Relaxed structures from a DFT study of interstitial F at the Σ7 (321)[-111] symmetric tilt grain boundary in CsCl-type NiAl

They can include metastable forms and reference structures, such as a clean host or a free molecule. Learned potentials proposed many of the starting structures, and made any amorphous part.

A periodic cell (102 Al, 1 F and 102 Ni atoms), relaxed in r2SCAN with the first 30 atoms held:
205
Lattice="8.267 -6.1864 0 6.6136 6.1864 0 0 0 26.4882" pbc="T T T"
Ni 4.889 -1.065 0.619
Ni 9.85 -1.065 0.619
Al 2.415 -1.02 0.623
Al 7.375 -1.02 0.623
Al 12.336 -1.02 0.623
Ni 6.543 5.121 0.619
Al 7.396 -4.945 1.087
Al 4.09 1.241 1.087
Al 9.05 1.241 1.087
Ni 1.607 1.285 1.193
Ni 6.567 1.285 1.193
Ni 11.527 1.285 1.193
Al 2.444 1.019 24.663
Al 7.404 1.019 24.663
Al 12.364 1.019 24.663
Ni 3.351 -1.249 24.97
Al 5.839 -1.201 24.968
Ni 8.311 -1.249 24.97
Al 10.8 -1.201 24.968
Ni 13.272 -1.249 24.97
Al 7.493 4.985 24.968
Ni 8.145 -5.233 25.117
Ni 4.839 0.953 25.117
Ni 9.799 0.953 25.117
Ni 6.596 -3.211 26.038
Al 9.125 -3.242 26.006
Al 5.818 2.944 26.006
Al 10.779 2.944 26.006
Ni 3.29 2.975 26.038
Ni 8.25 2.975 26.038
Ni 8.079 3.403 2.041
Ni 6.434 -2.783 2.062
Ni 11.396 -2.784 2.062
Al 4 -2.747 2.115
Al 8.963 -2.749 2.132
Al 5.646 3.44 2.118
Al 0.776 -0.5 2.781
Ni 3.274 -0.464 2.754
Al 5.738 -0.506 2.779
Ni 8.232 -0.476 2.763
Al 10.699 -0.513 2.791
Ni 13.192 -0.479 2.77
Ni 8.159 -4.522 3.521
Al 2.385 1.671 3.543
Ni 4.855 1.671 3.502
Al 7.343 1.67 3.519
Ni 9.807 1.663 3.492
Al 12.305 1.661 3.533
Ni 4.886 -2.301 4.318
Al 7.36 -2.294 4.296
Al 12.319 -2.297 4.308
Ni 6.542 3.889 4.317
Al 9.002 3.895 4.256
Ni 9.859 -2.306 4.354
Ni 1.599 -0.089 5.043
Al 4.073 -0.08 5.044
Ni 6.561 -0.07 5.031
Al 9.036 -0.096 5.06
Ni 11.521 -0.099 5.061
Al 13.996 -0.098 5.078
Ni 6.554 -4.087 5.817
Al 9.032 -4.086 5.842
Ni 3.246 2.121 5.844
Al 5.726 2.124 5.815
Ni 8.21 2.118 5.786
Al 10.684 2.094 5.792
Ni 3.249 -1.888 6.495
Al 5.751 -1.856 6.556
Ni 8.224 -1.87 6.581
Al 10.708 -1.869 6.629
Ni 4.921 4.302 6.611
Al 7.388 4.326 6.573
Al 2.413 0.344 7.315
Ni 9.847 0.347 7.34
Al 12.341 0.321 7.333
Ni 4.894 0.378 7.3
Al 7.375 0.357 7.3
Ni 8.195 -5.871 7.385
Ni 4.921 -3.65 8.072
Al 7.397 -3.659 8.082
Al 4.087 2.552 8.141
Ni 6.577 2.605 8.144
Al 9.054 2.564 8.062
Ni 9.883 -3.651 8.179
Al 4.074 -1.45 8.694
Ni 6.635 -1.447 8.831
Ni 8.264 4.733 8.818
Al 9.086 -1.413 8.872
Ni 11.605 -1.429 8.948
Al 5.763 4.774 8.956
Al 5.724 0.786 9.544
Ni 8.169 0.875 9.532
Ni 3.196 0.718 9.6
Al 10.69 0.759 9.575
Ni 13.113 0.773 9.611
Al 0.756 0.669 9.652
Ni 8.259 -3.263 10.317
Al 5.812 -3.157 10.373
Al 10.773 -3.13 10.443
Ni 4.946 3.038 10.45
Ni 9.911 3.006 10.372
Al 7.434 3.164 10.469
Ni 4.775 -1.059 10.8
Al 7.377 -1.047 11.13
Al 2.434 -1.009 11.334
Al 12.4 -0.995 11.505
Al 9.149 1.076 11.74
Ni 6.689 1.302 11.669
Ni 11.553 1.344 11.739
Al 7.424 -4.958 11.76
F 9.12 -0.845 11.82
Al 4.191 1.099 11.778
Ni 1.657 1.298 11.759
Ni 6.75 5.268 12.011
Al 9.168 -2.788 12.72
Al 4.277 -2.692 12.717
Ni 11.635 -2.997 12.829
Ni 5.8 -0.638 12.785
Al 5.826 3.226 12.771
Ni 8.421 3.21 12.81
Ni 6.779 -2.943 12.892
Ni 8.353 -5.116 13.904
Al 2.562 1.019 13.903
Al 7.489 0.999 13.895
Al 12.458 1.067 13.875
Ni 9.997 1.265 13.919
Ni 4.999 1.211 14.011
Ni 13.26 -1.269 14.349
Al 10.778 -1.191 14.4
Al 7.52 4.944 14.376
Ni 3.387 -1.271 14.561
Ni 8.266 -1.326 14.595
Al 5.859 -1.344 14.834
Ni 6.807 -3.484 15.438
Al 9.233 -3.425 15.387
Ni 3.475 2.804 15.375
Al 5.931 2.816 15.44
Ni 8.419 2.802 15.382
Al 10.872 2.788 15.465
Ni 1.703 0.491 16.062
Al 4.192 0.522 16.137
Al 9.163 0.514 16.059
Ni 11.639 0.533 16.053
Al 14.126 0.47 16.061
Ni 6.682 0.559 16.141
Ni 10.054 -1.666 16.812
Al 12.511 -1.639 16.811
Ni 6.752 4.531 16.838
Al 2.576 -1.654 16.879
Al 7.555 -1.671 16.921
Ni 5.029 -1.686 16.999
Ni 8.36 -3.902 17.649
Al 2.575 2.304 17.605
Al 7.542 2.32 17.638
Al 5.886 -3.904 17.652
Ni 5.047 2.321 17.657
Ni 9.997 2.31 17.681
Ni 13.323 0.08 18.345
Al 0.916 0.091 18.381
Ni 3.384 0.1 18.39
Al 5.878 0.107 18.417
Ni 8.374 0.117 18.364
Al 10.841 0.09 18.364
Al 9.188 -2.103 19.141
Ni 11.669 -2.118 19.124
Al 5.877 4.087 19.148
Al 4.205 -2.109 19.218
Ni 6.691 -2.122 19.177
Ni 8.35 4.072 19.172
Al 7.507 -4.336 19.918
Ni 9.98 -4.313 19.882
Al 4.201 1.866 19.923
Ni 6.669 1.889 19.914
Al 9.158 1.862 19.94
Ni 11.624 1.863 19.918
Al 12.515 -0.35 20.616
Al 2.59 -0.339 20.64
Al 7.558 -0.341 20.626
Ni 5.092 -0.32 20.701
Ni 10.051 -0.329 20.667
Ni 6.74 5.849 20.676
Al 5.866 -2.555 21.439
Ni 8.346 -2.593 21.447
Al 10.827 -2.552 21.409
Al 7.519 3.636 21.438
Ni 5.042 3.599 21.466
Ni 9.997 3.591 21.491
Ni 6.606 -4.759 22.189
Al 9.129 -4.785 22.237
Ni 3.303 1.438 22.185
Ni 8.259 1.43 22.196
Al 5.821 1.405 22.254
Al 10.779 1.392 22.257
Ni 1.837 -0.769 22.867
Ni 6.799 -0.769 22.863
Ni 11.758 -0.781 22.854
Al 4.259 -0.714 22.903
Al 9.219 -0.73 22.888
Al 5.912 5.467 22.895
Al 7.479 -3.123 23.741
Ni 4.99 -3.029 23.679
Ni 9.953 -3.025 23.666
Al 4.168 3.064 23.745
Ni 6.643 3.159 23.681
Al 9.128 3.06 23.753

A periodic cell (102 Al and 102 Ni atoms), relaxed in r2SCAN with the first 30 atoms held:
204
Lattice="8.267 -6.1864 0 6.6136 6.1864 0 0 0 26.4882" pbc="T T T"
Ni 4.889 -1.065 0.619
Ni 9.85 -1.065 0.619
Al 2.415 -1.02 0.623
Al 7.375 -1.02 0.623
Al 12.336 -1.02 0.623
Ni 6.543 5.121 0.619
Al 7.396 -4.945 1.087
Al 4.09 1.241 1.087
Al 9.05 1.241 1.087
Ni 1.607 1.285 1.193
Ni 6.567 1.285 1.193
Ni 11.527 1.285 1.193
Al 2.444 1.019 24.663
Al 7.404 1.019 24.663
Al 12.364 1.019 24.663
Ni 3.351 -1.249 24.97
Al 5.839 -1.201 24.968
Ni 8.311 -1.249 24.97
Al 10.8 -1.201 24.968
Ni 13.272 -1.249 24.97
Al 7.493 4.985 24.968
Ni 8.145 -5.233 25.117
Ni 4.839 0.953 25.117
Ni 9.799 0.953 25.117
Ni 6.596 -3.211 26.038
Al 9.125 -3.242 26.006
Al 5.818 2.944 26.006
Al 10.779 2.944 26.006
Ni 3.29 2.975 26.038
Ni 8.25 2.975 26.038
Ni 8.077 3.401 2.043
Ni 6.433 -2.784 2.067
Ni 11.394 -2.785 2.061
Al 3.998 -2.749 2.12
Al 8.96 -2.749 2.135
Al 5.645 3.439 2.12
Al 0.773 -0.501 2.783
Ni 3.271 -0.466 2.756
Al 5.736 -0.508 2.785
Ni 8.23 -0.477 2.769
Al 10.695 -0.514 2.793
Ni 13.191 -0.479 2.772
Ni 8.157 -4.522 3.527
Al 2.381 1.67 3.545
Ni 4.852 1.669 3.506
Al 7.34 1.669 3.528
Ni 9.807 1.66 3.502
Al 12.303 1.66 3.541
Ni 4.882 -2.307 4.326
Al 7.357 -2.296 4.309
Al 12.313 -2.298 4.309
Ni 6.534 3.89 4.323
Al 8.995 3.891 4.262
Ni 9.852 -2.308 4.359
Ni 1.592 -0.089 5.047
Al 4.066 -0.084 5.048
Ni 6.556 -0.072 5.044
Al 9.03 -0.098 5.076
Ni 11.514 -0.102 5.066
Al 13.991 -0.096 5.083
Ni 6.549 -4.088 5.835
Ni 3.243 2.118 5.845
Al 5.723 2.124 5.824
Ni 8.204 2.116 5.806
Al 10.675 2.087 5.809
Al 9.025 -4.085 5.854
Ni 3.236 -1.895 6.499
Al 5.741 -1.863 6.564
Ni 8.216 -1.871 6.607
Al 10.697 -1.873 6.634
Ni 4.907 4.306 6.607
Al 7.378 4.325 6.582
Al 2.401 0.346 7.318
Al 12.332 0.322 7.34
Ni 4.885 0.375 7.301
Al 7.372 0.354 7.323
Ni 8.183 -5.864 7.395
Ni 9.843 0.332 7.372
Ni 4.91 -3.658 8.091
Al 7.397 -3.655 8.117
Al 4.083 2.549 8.141
Al 9.041 2.544 8.089
Ni 9.88 -3.638 8.198
Ni 6.575 2.601 8.162
Al 4.058 -1.45 8.692
Ni 6.601 -1.45 8.829
Ni 8.252 4.734 8.824
Al 9.078 -1.412 8.931
Ni 11.599 -1.441 8.926
Al 5.76 4.776 8.961
Al 5.717 0.784 9.543
Ni 3.185 0.722 9.599
Al 10.677 0.734 9.609
Ni 8.181 0.803 9.595
Ni 13.095 0.762 9.62
Al 0.743 0.691 9.653
Al 5.807 -3.159 10.384
Ni 8.283 -3.189 10.388
Ni 4.94 3.039 10.444
Ni 9.914 3.027 10.368
Al 10.765 -3.109 10.462
Al 7.434 3.159 10.475
Ni 4.787 -1.051 10.786
Al 7.389 -1.038 11.174
Al 2.438 -1.009 11.331
Al 12.379 -0.994 11.496
Al 9.125 1.148 11.741
Ni 6.666 1.299 11.675
Ni 11.536 1.328 11.742
Al 7.414 -4.955 11.755
Al 4.181 1.101 11.773
Ni 1.659 1.277 11.755
Ni 6.738 5.272 11.975
Al 9.162 -2.817 12.702
Al 4.261 -2.696 12.709
Ni 11.637 -2.993 12.811
Ni 5.75 -0.634 12.794
Al 5.822 3.238 12.763
Ni 8.407 3.24 12.811
Ni 6.761 -2.934 12.882
Ni 8.353 -5.094 13.891
Al 2.562 1.03 13.901
Al 7.487 1.002 13.872
Al 12.46 1.078 13.872
Ni 9.987 1.202 13.896
Ni 4.995 1.236 14.002
Ni 13.253 -1.259 14.347
Al 10.763 -1.179 14.319
Al 7.512 4.963 14.364
Ni 8.275 -1.292 14.452
Ni 3.382 -1.268 14.55
Al 5.858 -1.347 14.831
Ni 6.811 -3.475 15.42
Al 9.228 -3.404 15.373
Ni 3.469 2.826 15.358
Al 5.931 2.829 15.432
Ni 8.417 2.801 15.362
Al 10.86 2.774 15.439
Al 9.154 0.513 16.047
Ni 11.625 0.517 16.031
Ni 1.698 0.5 16.055
Al 4.19 0.529 16.124
Al 14.121 0.479 16.052
Ni 6.68 0.57 16.12
Ni 10.063 -1.656 16.786
Al 12.513 -1.634 16.807
Ni 6.749 4.541 16.832
Al 2.573 -1.652 16.864
Al 7.566 -1.659 16.879
Ni 5.026 -1.691 16.983
Al 5.884 -3.903 17.63
Ni 8.358 -3.891 17.631
Al 2.573 2.313 17.591
Ni 5.044 2.327 17.647
Al 7.541 2.325 17.626
Ni 9.996 2.312 17.666
Ni 8.37 0.117 18.347
Ni 13.317 0.086 18.34
Al 0.913 0.098 18.373
Ni 3.382 0.106 18.378
Al 5.877 0.108 18.399
Al 10.838 0.093 18.352
Al 9.188 -2.098 19.123
Ni 11.67 -2.114 19.121
Al 5.878 4.091 19.142
Al 4.205 -2.106 19.204
Ni 6.693 -2.117 19.154
Ni 8.349 4.077 19.164
Al 7.508 -4.33 19.906
Ni 9.981 -4.306 19.87
Al 4.201 1.869 19.914
Ni 6.668 1.89 19.904
Al 9.158 1.863 19.927
Ni 11.627 1.864 19.903
Al 2.589 -0.336 20.632
Al 7.557 -0.34 20.615
Al 12.514 -0.347 20.611
Ni 5.091 -0.318 20.691
Ni 10.049 -0.33 20.657
Ni 6.74 5.853 20.672
Al 5.868 -2.553 21.426
Ni 8.346 -2.589 21.44
Al 10.827 -2.55 21.404
Al 7.519 3.638 21.431
Ni 5.042 3.6 21.461
Ni 9.997 3.593 21.48
Ni 6.609 -4.756 22.18
Al 9.13 -4.782 22.229
Ni 3.304 1.439 22.179
Al 5.823 1.405 22.247
Ni 8.261 1.432 22.188
Al 10.781 1.394 22.247
Ni 1.837 -0.767 22.863
Ni 6.799 -0.77 22.858
Ni 11.757 -0.779 22.851
Al 4.259 -0.714 22.899
Al 9.219 -0.728 22.884
Al 5.912 5.47 22.893
Al 7.48 -3.122 23.737
Ni 4.992 -3.028 23.672
Ni 9.954 -3.025 23.663
Al 4.169 3.064 23.742
Al 9.129 3.06 23.748
Ni 6.644 3.16 23.677

A slab (102 Al, 1 F and 102 Ni atoms), relaxed in r2SCAN with the first 30 atoms held:
205
Lattice="8.267 -6.1864 0 6.6136 6.1864 0 0 0 38.38" pbc="T T F"
Al 2.469 1.008 17.353
Al 7.429 1.008 17.353
Al 12.389 1.008 17.353
Ni 3.372 -1.266 17.664
Ni 8.333 -1.266 17.664
Ni 13.293 -1.266 17.664
Al 5.861 -1.213 17.665
Al 10.822 -1.213 17.665
Al 7.515 4.973 17.665
Ni 8.164 -5.253 17.869
Ni 4.858 0.933 17.869
Ni 9.818 0.933 17.869
Al 9.157 -3.253 18.703
Ni 6.627 -3.219 18.742
Al 5.85 2.933 18.703
Al 10.81 2.933 18.703
Ni 3.32 2.967 18.742
Ni 8.281 2.967 18.742
Ni 4.914 -1.077 19.807
Ni 9.875 -1.077 19.807
Al 2.439 -1.022 19.806
Al 7.399 -1.022 19.806
Al 12.36 -1.022 19.806
Ni 6.568 5.109 19.807
Al 7.417 -4.951 20.29
Al 4.11 1.235 20.29
Al 9.071 1.235 20.29
Ni 1.628 1.28 20.394
Ni 6.588 1.28 20.394
Ni 11.548 1.28 20.394
Al 2.54 0.947 6.488
Al 7.5 0.947 6.488
Al 12.46 0.947 6.488
Ni 8.281 -5.299 6.647
Ni 4.974 0.888 6.647
Ni 9.934 0.888 6.647
Al 5.882 -1.253 7.114
Al 10.842 -1.253 7.114
Al 7.535 4.934 7.114
Ni 3.396 -1.175 7.312
Ni 8.357 -1.175 7.312
Ni 13.317 -1.175 7.312
Al 9.183 -3.418 7.82
Al 5.876 2.769 7.82
Al 10.836 2.769 7.82
Ni 6.733 -3.409 7.937
Ni 3.427 2.778 7.937
Ni 8.387 2.778 7.937
Al 4.203 0.545 8.791
Al 9.163 0.544 8.791
Al 14.123 0.544 8.791
Ni 1.714 0.557 8.776
Ni 6.674 0.557 8.776
Ni 11.634 0.557 8.776
Al 2.565 -1.673 9.488
Ni 5.054 -1.704 9.463
Al 7.526 -1.673 9.488
Ni 10.014 -1.704 9.463
Al 12.486 -1.673 9.488
Ni 6.707 4.482 9.463
Al 5.89 -3.876 10.235
Al 2.583 2.31 10.235
Al 7.544 2.31 10.235
Ni 8.385 -3.875 10.258
Ni 5.078 2.311 10.258
Ni 10.039 2.311 10.258
Al 0.902 0.083 11.031
Ni 3.38 0.084 11.031
Al 5.862 0.083 11.031
Ni 8.34 0.084 11.032
Al 10.823 0.083 11.031
Ni 13.3 0.084 11.031
Al 4.224 -2.111 11.799
Ni 6.7 -2.126 11.773
Al 9.184 -2.111 11.799
Ni 11.66 -2.126 11.772
Al 5.877 4.075 11.799
Ni 8.354 4.061 11.772
Ni 9.995 -4.313 12.544
Ni 6.689 1.873 12.544
Ni 11.649 1.873 12.544
Al 7.523 -4.327 12.554
Al 4.216 1.859 12.554
Al 9.177 1.859 12.554
Al 2.588 -0.358 13.29
Al 7.549 -0.358 13.29
Al 12.509 -0.358 13.29
Ni 5.076 -0.334 13.336
Ni 10.036 -0.334 13.336
Ni 6.729 5.853 13.336
Al 5.882 -2.556 14.079
Ni 8.362 -2.6 14.128
Al 10.842 -2.556 14.078
Ni 5.055 3.587 14.127
Al 7.535 3.631 14.078
Ni 10.016 3.587 14.127
Ni 6.632 -4.758 14.834
Ni 3.325 1.428 14.835
Ni 8.285 1.429 14.834
Al 9.154 -4.794 14.897
Al 5.848 1.392 14.897
Al 10.808 1.392 14.897
Ni 1.853 -0.789 15.54
Ni 6.813 -0.789 15.54
Ni 11.773 -0.789 15.54
Al 4.275 -0.728 15.575
Al 9.236 -0.728 15.575
Al 5.929 5.459 15.575
Ni 5.026 -3.038 16.346
Ni 9.986 -3.038 16.346
Ni 6.679 3.149 16.346
Al 7.507 -3.149 16.428
Al 4.2 3.038 16.428
Al 9.161 3.038 16.428
Ni 6.446 -2.779 21.259
Al 8.968 -2.751 21.328
Ni 11.406 -2.781 21.262
Al 4.008 -2.75 21.325
Al 5.661 3.437 21.328
Ni 8.098 3.407 21.26
Al 0.784 -0.502 21.993
Ni 3.281 -0.477 21.968
Al 5.745 -0.502 21.992
Ni 8.24 -0.478 21.967
Al 10.705 -0.504 21.991
Ni 13.201 -0.479 21.967
Ni 8.154 -4.515 22.73
Ni 4.846 1.671 22.726
Ni 9.807 1.67 22.72
Al 2.381 1.669 22.757
Al 7.341 1.669 22.75
Al 12.302 1.669 22.75
Ni 4.891 -2.284 23.538
Al 7.353 -2.287 23.515
Ni 9.849 -2.287 23.545
Al 12.313 -2.289 23.518
Ni 6.543 3.898 23.546
Al 9.006 3.9 23.514
Ni 1.586 -0.087 24.29
Al 4.058 -0.078 24.294
Ni 6.546 -0.083 24.286
Al 9.019 -0.079 24.29
Ni 11.508 -0.088 24.28
Al 13.978 -0.081 24.295
Ni 6.52 -4.061 25.05
Al 9 -4.066 25.042
Al 5.693 2.121 25.042
Ni 8.177 2.123 25.046
Al 10.651 2.12 25.028
Ni 3.218 2.126 25.062
Ni 3.224 -1.849 25.811
Al 5.707 -1.842 25.827
Ni 8.189 -1.846 25.816
Al 10.667 -1.847 25.831
Ni 4.878 4.333 25.822
Al 7.358 4.338 25.833
Ni 8.17 -5.823 26.604
Al 2.389 0.361 26.585
Ni 4.865 0.369 26.603
Al 7.35 0.365 26.587
Ni 9.819 0.365 26.593
Al 12.309 0.361 26.581
Ni 4.838 -3.617 27.314
Al 7.336 -3.616 27.331
Ni 9.814 -3.618 27.344
Ni 6.493 2.568 27.346
Al 8.986 2.567 27.332
Al 4.035 2.571 27.373
Al 4.055 -1.4 28.129
Ni 6.547 -1.392 28.128
Al 9.015 -1.399 28.136
Ni 11.502 -1.4 28.123
Al 5.703 4.782 28.138
Ni 8.192 4.788 28.137
Al 8.998 -5.381 28.887
Ni 3.216 0.768 28.885
Al 5.688 0.81 28.887
Ni 8.177 0.781 28.905
Al 10.652 0.806 28.871
Ni 13.147 0.783 28.881
Al 5.676 -3.173 29.564
Ni 8.143 -3.156 29.592
Al 10.642 -3.167 29.608
Al 7.348 3.015 29.579
Ni 9.815 3.025 29.586
Ni 4.874 3.056 29.707
Ni 4.909 -0.943 30.426
Ni 9.856 -0.927 30.425
Ni 6.554 5.227 30.434
Al 2.399 -0.943 30.546
Al 12.302 -0.941 30.494
Al 7.351 -0.934 30.553
Ni 11.491 1.289 31.045
Ni 1.559 1.283 31.063
Ni 6.52 1.322 31.064
Al 4.038 1.213 31.21
Al 7.356 -4.99 31.255
Al 9.018 1.204 31.266
Ni 6.459 -2.837 31.706
Ni 8.161 3.35 31.708
Ni 11.361 -2.819 31.769
Al 4.036 -2.773 31.877
Al 8.971 -2.769 31.877
Al 5.783 3.458 32.005
F 4.717 3.728 33.315

A slab (102 Al, 1 F and 102 Ni atoms), relaxed in r2SCAN with the first 30 atoms held:
205
Lattice="8.267 -6.1864 0 6.6136 6.1864 0 0 0 38.38" pbc="T T F"
Al 2.469 1.008 17.353
Al 7.429 1.008 17.353
Al 12.389 1.008 17.353
Ni 3.372 -1.266 17.664
Ni 8.333 -1.266 17.664
Ni 13.293 -1.266 17.664
Al 5.861 -1.213 17.665
Al 10.822 -1.213 17.665
Al 7.515 4.973 17.665
Ni 8.164 -5.253 17.869
Ni 4.858 0.933 17.869
Ni 9.818 0.933 17.869
Al 9.157 -3.253 18.703
Ni 6.627 -3.219 18.742
Al 5.85 2.933 18.703
Al 10.81 2.933 18.703
Ni 3.32 2.967 18.742
Ni 8.281 2.967 18.742
Ni 4.914 -1.077 19.807
Ni 9.875 -1.077 19.807
Al 2.439 -1.022 19.806
Al 7.399 -1.022 19.806
Al 12.36 -1.022 19.806
Ni 6.568 5.109 19.807
Al 7.417 -4.951 20.29
Al 4.11 1.235 20.29
Al 9.071 1.235 20.29
Ni 1.628 1.28 20.394
Ni 6.588 1.28 20.394
Ni 11.548 1.28 20.394
Al 2.546 0.944 6.489
Al 7.506 0.944 6.489
Al 12.466 0.944 6.489
Ni 8.287 -5.303 6.647
Ni 4.98 0.884 6.647
Ni 9.941 0.884 6.647
Al 5.888 -1.257 7.115
Al 10.848 -1.257 7.115
Al 7.541 4.93 7.115
Ni 3.403 -1.178 7.312
Ni 8.363 -1.178 7.312
Ni 13.323 -1.178 7.312
Al 9.189 -3.421 7.821
Al 5.882 2.765 7.821
Al 10.842 2.765 7.821
Ni 6.74 -3.412 7.938
Ni 3.433 2.774 7.938
Ni 8.393 2.774 7.938
Al 4.208 0.541 8.792
Al 9.168 0.541 8.792
Al 14.128 0.541 8.792
Ni 1.719 0.554 8.776
Ni 6.68 0.554 8.776
Ni 11.64 0.554 8.776
Al 2.571 -1.676 9.489
Ni 5.059 -1.707 9.464
Al 7.531 -1.676 9.489
Ni 10.019 -1.707 9.464
Al 12.491 -1.676 9.489
Ni 6.713 4.479 9.464
Al 5.895 -3.879 10.235
Al 2.589 2.307 10.235
Al 7.549 2.307 10.235
Ni 8.39 -3.878 10.258
Ni 5.083 2.308 10.258
Ni 10.044 2.308 10.258
Al 0.907 0.081 11.031
Ni 3.385 0.081 11.032
Al 5.867 0.081 11.031
Ni 8.345 0.082 11.032
Al 10.827 0.081 11.031
Ni 13.305 0.082 11.032
Al 4.228 -2.114 11.799
Ni 6.705 -2.129 11.773
Al 9.188 -2.114 11.799
Ni 11.665 -2.129 11.773
Al 5.882 4.073 11.799
Ni 8.358 4.058 11.773
Ni 9.999 -4.316 12.545
Ni 6.692 1.871 12.544
Ni 11.652 1.871 12.545
Al 7.527 -4.33 12.554
Al 4.22 1.857 12.554
Al 9.18 1.857 12.554
Al 2.592 -0.359 13.291
Al 7.552 -0.36 13.291
Al 12.512 -0.359 13.291
Ni 5.08 -0.336 13.336
Ni 10.04 -0.336 13.336
Ni 6.733 5.85 13.336
Al 5.884 -2.557 14.079
Ni 8.364 -2.601 14.128
Al 10.845 -2.557 14.079
Ni 5.058 3.585 14.127
Al 7.538 3.629 14.079
Ni 10.018 3.585 14.128
Ni 6.634 -4.76 14.835
Ni 3.327 1.427 14.835
Ni 8.287 1.427 14.834
Al 9.156 -4.795 14.897
Al 5.849 1.391 14.897
Al 10.81 1.391 14.897
Ni 1.854 -0.79 15.539
Ni 6.814 -0.79 15.54
Ni 11.774 -0.79 15.54
Al 4.277 -0.729 15.575
Al 9.237 -0.729 15.575
Al 5.93 5.457 15.575
Ni 5.026 -3.038 16.346
Ni 9.987 -3.038 16.346
Ni 6.679 3.148 16.346
Al 7.508 -3.149 16.429
Al 4.201 3.037 16.428
Al 9.161 3.037 16.428
Al 4.006 -2.752 21.324
Ni 6.445 -2.78 21.262
Ni 11.405 -2.78 21.261
Al 8.967 -2.75 21.329
Al 5.661 3.438 21.326
Ni 8.097 3.406 21.258
Al 0.785 -0.5 21.993
Ni 3.282 -0.476 21.962
Al 5.746 -0.503 21.991
Ni 8.239 -0.477 21.972
Al 10.704 -0.504 21.993
Ni 13.201 -0.478 21.966
Ni 8.157 -4.515 22.733
Ni 4.849 1.671 22.718
Ni 9.807 1.669 22.725
Al 2.381 1.67 22.754
Al 7.343 1.673 22.753
Al 12.302 1.668 22.75
Ni 4.885 -2.292 23.535
Al 7.354 -2.287 23.52
Ni 9.848 -2.284 23.55
Al 12.311 -2.289 23.517
Ni 6.533 3.907 23.547
Al 8.999 3.899 23.506
Ni 1.585 -0.08 24.291
Al 4.058 -0.079 24.283
Ni 6.553 -0.079 24.278
Al 9.023 -0.078 24.308
Ni 11.507 -0.087 24.281
Al 13.981 -0.079 24.296
Ni 6.524 -4.071 25.046
Al 5.696 2.122 25.031
Al 10.65 2.111 25.036
Al 9.003 -4.06 25.052
Ni 3.22 2.12 25.053
Ni 8.18 2.127 25.057
Ni 3.21 -1.854 25.789
Al 5.7 -1.857 25.806
Ni 8.186 -1.844 25.835
Al 10.665 -1.848 25.832
Ni 4.884 4.331 25.823
Al 7.36 4.345 25.832
Ni 8.181 -5.817 26.611
Al 2.394 0.375 26.592
Ni 4.874 0.367 26.572
Al 7.363 0.37 26.587
Ni 9.839 0.362 26.648
Al 12.324 0.358 26.583
Al 7.34 -3.623 27.341
Ni 11.452 2.529 27.321
Al 4.033 2.561 27.343
Ni 6.507 2.565 27.332
Ni 9.804 -3.605 27.372
Al 8.995 2.571 27.351
Al 4.021 -1.422 28.047
Ni 6.523 -1.396 28.067
Ni 11.535 -1.396 28.094
Al 5.714 4.787 28.145
Ni 8.194 4.805 28.13
Al 9.015 -1.384 28.179
Al 9.012 -5.376 28.914
Ni 3.217 0.788 28.925
Al 5.686 0.823 28.869
Ni 8.19 0.819 28.938
Ni 13.154 0.772 28.908
Al 10.656 0.744 28.963
Al 5.688 -3.17 29.529
Ni 8.157 -3.164 29.64
Al 10.664 -3.104 29.593
Ni 4.857 3.021 29.611
Al 7.34 3.044 29.578
Ni 9.827 2.999 29.641
Ni 4.757 -1.011 30.228
Al 7.213 -0.948 30.366
Ni 6.553 5.243 30.438
Al 2.342 -0.938 30.576
Al 12.274 -0.942 30.584
Ni 6.649 1.292 31.087
Ni 1.618 1.392 31.093
Ni 11.598 1.397 31.06
Al 7.413 -4.984 31.265
Al 9.133 1.027 31.328
Al 4.153 1.105 31.298
Ni 11.539 -2.949 31.735
Ni 6.581 -2.803 31.693
Ni 8.22 3.249 31.715
Al 9.108 -2.48 31.828
Al 4.126 -2.693 31.94
Al 5.753 3.399 31.887
F 9.261 -0.634 32.246
Ni 5.722 -0.616 32.315
